Computed values

When the etch step (*O)3Si(OH) + H2O(g) + NH3(g) → (*O)2Si(OH)2 + *OH + NH3(g) (H2O breaking the Si-O back bond, with NH3 as the proton's relay) on SiO$_{2}$(101) surface in the α-cristobalite phase with a silanol number of 4.9 OH/nm² (single silanols) (1.63 nm² surface cell) is calculated with transition-state theory on HSE06-D3(BJ)//r2SCAN+rVV10 with a CCSD(T) cluster correction (remark: r2SCAN+rVV10 missed its lab check on barriers; the products lie above the transition state), the log10 of the rate constant of crossing the barrier in s⁻¹ (from the adsorbed state, 25 °C) is -8.7, the log10 of the rate constant of crossing the barrier in s⁻¹ (from the adsorbed state, 250 °C) is -0.2 and the log10 of the rate constant of crossing the barrier in s⁻¹ (from the adsorbed state, 600 °C) is 4.3.
When an O atom (neighbours Zn at 2.07 Å (which has 4 O), In at 2.20 Å (5 O), In at 2.29 Å (5 O), In at 2.36 Å (5 O); 2.4 Å from the defect) at an O vacancy holding one H (charge -1; as H on metal; the missing O was bonded to 3 In; nearest metals In at 1.9 Å, In at 2.0 Å, In at 2.2 Å, Zn at 3.0 Å and In at 3.1 Å) in amorphous InGaZnO$_{4}$ (a-InGaZnO$_{4}$) is calculated with r²SCAN (remark: such values missed their lab check; a learned potential made the glass; it may ionize in a larger cell; metals trap two of the electrons, and in HSE06 such forms are almost never as stable as charge +1), the quadrupole coupling C_Q of ¹⁷O is 4.65 MHz and the field-gradient asymmetry η is 0.53.
We ran r2SCAN+rVV10 on (Sr, Zr)-codoped w-AlN with Sr on 8.33% and Zr on 8.33% of cation sites (relaxed lattice parameters and positions (zero stress), one Al$_{40}$Sr$_{4}$Zr$_{4}$N$_{48}$ SQS, no configurational averaging) and found that its longitudinal sound speed along c at open circuit is 9.20 km/s.
We ran BEEF-vdW on rev-vdW-DF2 geometries on an ordered monolayer of the amine C6H7N (R-NH2 → RNH2*, R = phenyl) on clean molybdenum (110) surface (remark: not checked against measurements; a small difference, which magnifies errors) and found that its reaction energy per added molecule (on going from 3.58 to 4.09 per nm², negative if favourable) is -0.8 eV and its reaction energy per added molecule (on going from 4.09 to 4.77 per nm², negative if favourable) is -1.3 eV.
We ran ωB97M-V//ωB97X-D3(BJ) on the gas-phase dissociative electron attachment e⁻ + SiEtCl2 → SiEtCl + Cl⁻ (remark: not checked against measurements) and found that its thermochemical threshold energy at 0 K is -0.30 eV.
We ran scalar-relativistic r2SCAN on the strontium–yttrium neutral-atom pair in isolation (lowest of the calculated electronic states) and found that its energy of the next electron configuration found above the lowest (0.6 Å apart) is 0.41 eV, its energy of the next electron configuration found above the lowest (0.7 Å apart) is 0.28 eV, its energy of the next electron configuration found above the lowest (0.8 Å apart) is 0.68 eV, its energy of the next electron configuration found above the lowest (0.9 Å apart) is 0.72 eV, its energy of the next electron configuration found above the lowest (1 Å apart) is 0.11 eV and its energy of the next electron configuration found above the lowest (1.1 Å apart) is 0.30 eV.
We ran transition-state theory on rev-vdW-DF2//r2SCAN+rVV10 on HfCl4 adsorbed on a full inhibitor layer of bis(dimethylamino)dimethylsilane (bound by SiMe2(NMe2)2 → SiC6H17N2* + ½ H2; 1.9 per nm²), less one molecule per cell, on bare Ru(0001) (1.57 nm² cell) (remark: not checked against measurements; with estimated vibrations) and found that its Arrhenius activation energy of molecular desorption (250 °C) is 2.57 eV, its log10 of the rate constant of molecular desorption in s⁻¹ (150 °C) is -13.1, its log10 of the rate constant of molecular desorption in s⁻¹ (250 °C) is -7.2 and its log10 of the rate constant of molecular desorption in s⁻¹ (350 °C) is -3.2.
When substitutional iron on the gallium site in beta-gallium oxide (gallium site having 6 oxygen neighbours, mean distance 2.00 Å, excess of spin-up over spin-down worth 5 μB at charge 0 and 4 μB at charge -1) is calculated with HSE06 + one-dimensional multiphonon theory (remark: this level is far from its measurements; such values missed their lab check badly, and real capture can be far faster), the direct multiphonon capture cross-section at 300 K (electron capture at charge 0) is 6.7e-17 cm², the direct multiphonon capture cross-section at 150 K (electron capture at charge 0) is 7.2e-17 cm², the direct multiphonon capture cross-section at 450 K (electron capture at charge 0) is 7.1e-17 cm², the direct multiphonon capture coefficient at 300 K (electron capture at charge 0) is 1.5e-09 cm³/s and the activation energy of the capture cross-section near 300 K (electron capture at charge 0) is 0.00 eV.
When [Ru(C$_{2}$H$_{4}$NO$_{2}$)(H$_{2}$O)$_{4}$]²⁺ dissolved in water (octahedral, doublet, ligand bound by 1 O on N and 1 carbonyl O, protonated at amide N; ligand, in any protonation state: acetohydroxamate) is calculated with B3LYP-D4/C-PCM with 12 explicit outer waters, the mean bond length from Ru to the ligand's O on N is 1.947 Å, the mean bond length from Ru to the ligand's carbonyl O is 2.058 Å, the mean bond length from Ru to water is 2.081 Å, the number of hydrogen bonds donated to the outer waters is 9 and the number of hydrogen bonds accepted from the outer waters is 3.
When Cl⁺ fragment ion production via e⁻ + InCl$_{2}$(OCH$_{2}$CF$_{3}$) → InCl(OCH$_{2}$CF$_{3}$) + Cl⁺ + 2e⁻ in the gas phase is calculated with r2SCAN-D4//ωB97X-D3(BJ) (remark: not checked against measurements), the thermochemical threshold energy at 0 K is 16.71 eV.
When Sb on Al's site in α-Al2O3 (R-3c) (charge +2, no free-carrier scattering, 1e20 defects/cm³, averaged over directions) is calculated with HSE06 (partly with r2SCAN force constants) + T-matrix and Boltzmann transport (remark: the same calculation in r2SCAN missed its lab check on dopants that give free carriers; the defect's scattering is probably a little low), the reduction of the lattice thermal conductivity at 300 K is 27 % and the added thermal resistivity at 300 K is 9.7 m K/kW.
We ran r²SCAN on an O atom (bonded to 2 Ga and 1 Zn; 2.25 Å from the defect) at interstitial H (charge -1; as a hydroxyl; nearest metals Zn at 2.5 Å, Zn at 2.6 Å, In at 2.7 Å, Ga at 3.0 Å and Zn at 3.0 Å) in amorphous mixed oxide of indium, gallium and zinc in the atomic proportions 1:3:6 (remark: such values missed their lab check; a learned potential made the glass; it may ionize in a larger cell; metals trap two of the electrons, and in HSE06 such forms are almost never as stable as charge +1; includes a lasting rearrangement of the glass; the sign means little, as η is near 1) and found that its quadrupole coupling C_Q of ¹⁷O is -4.78 MHz and its field-gradient asymmetry η is 0.92.
We ran r²SCAN on the Σ57 (871)[-111] symmetric tilt grain boundary in fcc Rh (remark: not checked against measurements; a lower structure may exist; may depend on the cell's size) and found that its work of separation to the crystal's plain, relaxed faces is 4.05 J/m².
We ran transition-state theory on rev-vdW-DF2//r2SCAN+rVV10 on the reaction N-H* + MoO2Cl2 → N-MoO2Cl* + HCl (first ligand exchange) on aminated monoclinic HfO2(001), with 3.8 bridging NH2 and 3.8 bridging OH per nm² (1.06 nm² surface cell) (remark: r2SCAN+rVV10 missed its lab check on barriers; a higher saddle may lie on the way; a lower path may exist; the products lie above the transition state) and found that its log10 of the rate of crossing the barrier in s⁻¹ (from the gas at 1 Torr, per free site, 300 °C) is 1.8, its log10 of the rate of crossing the barrier in s⁻¹ (from the gas at 1 Torr, per free site, 400 °C) is 1.6, its log10 of the rate constant of crossing the barrier in s⁻¹ (from the adsorbed state, 100 °C) is -4.3, its log10 of the rate constant of crossing the barrier in s⁻¹ (from the adsorbed state, 200 °C) is -0.5, its log10 of the rate constant of crossing the barrier in s⁻¹ (from the adsorbed state, 300 °C) is 2.0 and its log10 of the rate constant of crossing the barrier in s⁻¹ (from the adsorbed state, 400 °C) is 3.7.
We ran RPBE//r2SCAN+rVV10 on the reaction Ni* + CH3OH(g) → Ni(OCH3)* + H* (on O) at a top Ni atom (originally bonded to 5 O) on bare NiO(100) (1.38 nm² cell) (remark: not checked against measurements) and found that its reaction energy of the ligand's uptake is 0.73 eV.
We ran DLPNO-CCSD(T)/CBS//B3LYP-D4 plus ωB97M-V/SMD solvation on hydrolytic cleavage of the silicon–oxygen bond of the SiO$_{2}$ model compound Si(OH)$_{3}$-OSiH$_{3}$ by H2O in an aqueous medium (in neat water with 3 additional explicit waters, associative route) (remark: this method missed its lab check) and found that its Gibbs energy of the reactant complex relative to the separated reactants (25 °C) is 13.2 kJ/mol, its Gibbs energy of the first intermediate relative to the separated reactants (adduct, 25 °C) is 61.1 kJ/mol, its Gibbs energy of the second intermediate relative to the separated reactants (adduct, 25 °C) is 95.3 kJ/mol, its Gibbs energy of the third intermediate relative to the separated reactants (adduct, 25 °C) is 79.8 kJ/mol, its Gibbs energy of the fourth transition state relative to the separated reactants (Si-O breaks, 25 °C) is 81.7 kJ/mol and its Gibbs energy of the product complex relative to the separated reactants (25 °C) is 27.4 kJ/mol.
When wurtzite Ga$_{0.75}$Sc$_{0.25}$N doped with 12.5% In on the cation sites (single-domain, fully relaxed Ga$_{30}$Sc$_{12}$In$_{6}$N$_{48}$ supercell, one special quasi-random structure) is calculated with HSE06 (remark: not checked against measurements), the elastic constant C11 is 289 GPa, the elastic constant C12 is 134 GPa, the elastic constant C13 is 116 GPa, the elastic constant C33 is 258 GPa and the elastic constant C44 is 78 GPa.
When the reaction Si-H* + BCl3 → Si-BCl2* + HCl (ligand exchange on a hydrogen-ended surface) on H/Si(111) at a coverage of one H on each first-layer Si (1.15 nm² supercell) is calculated with HSE06-D3(BJ)//r2SCAN+rVV10 with a CCSD(T) cluster correction (remark: not checked against measurements), the adsorption energy before reaction (negative if bound) is -0.31 eV, the reaction energy (from the separated reactants to the separated products) is 0.52 eV, the reaction energy (from the separated reactants to the adsorbed products, before desorption) is 0.35 eV and the desorption energy of the gaseous product is 0.17 eV.
When Ir on C's site in C (Fd-3m) is calculated with r2SCAN with HSE06 band edges, the zero phonon line (hole capture at charge 0) is 3.29 eV, the relaxation energy (hole capture at charge 0) is 0.27 eV, the mean phonon energy (hole capture at charge 0) is 99 meV, the lower bound on the Huang Rhys factor (hole capture at charge 0) is 2.7, the classical barrier to nonradiative capture (hole capture at charge 0) is 8.37 eV and the emission width at 300 K (hole capture at charge 0) is 0.40 eV.
When the gas-phase reaction SiCl(CH3)3 + B(OH)(OSiH3)2 → Si(CH3)3(OB(OSiH3)2) + HCl (second reactant: a molecular model of boron's hydroxyl; surface modeled: silica) is calculated with PBE0-D3(BJ)//ωB97X-D3(BJ) (remark: not checked against measurements), the reaction enthalpy at 298 K is 1.4 kJ/mol.
When MoF6 adsorbed on a full inhibitor layer of butanethiol (bound by BuSH → C4H9S* + ½ H2; 5.6 per nm²), less one molecule per cell, on clean (100)-oriented TiN surface (1.78 nm² supercell) is calculated with r2SCAN+rVV10 (remark: it binds more strongly between the inhibitors; the adsorbed precursor is ionized, so this holds only at about one per cell; the reference layer relaxed to a lower form), the shortest distance from the molecule's F to an inhibitor's H is 2.35 Å, the height of the precursor's Mo above the undisturbed layer's top heavy atom is 1.3 Å and the net Bader charge of the adsorbed molecule is -0.61 e.
We ran rev-vdW-DF2//r2SCAN+rVV10 on MoCl5 adsorbed on a full inhibitor layer of 2,2,6,6-tetramethyl-3,5-heptanedione (enol) (bound by Hthd + NH2* → C11H19O2* + NH3; 1.7 per nm²), less one molecule per cell, on amorphous Si3N4 with 4.3 NH2 and 4.3 NH per nm² (1.16 nm² cell) (remark: not checked against measurements; one patch of a glass that a learned potential made; the adsorbed precursor is ionized, so this holds only at about one per cell; the reference layer relaxed to a lower form; the slab has a lower form) and found that its molecular adsorption energy (negative if bound) is -0.98 eV.
When the gas-phase reaction AlH(CH3)F → Al(CH2)F + H2 is calculated with r2SCAN-D4//PBE0-D3(BJ) (remark: not checked against measurements; the program warned about an electronic state), the reaction enthalpy at 298 K is 302.8 kJ/mol.
When Mo((CH3)3CN)2(CH3NCH2)(N(CH3)2) adsorbed on Si-terminated hexagonal MoSi2(10-11) is calculated with rev-vdW-DF2, the longest C-C bond length within the adsorbate is 1.54 Å.